r2SCAN gives Ag₅GaAl₂ (Immm, No. 71) a L* value of 91, a CIELAB a* of -2, a CIELAB b* (+ yellow, − blue) of 0.00 and a chroma C* of 2.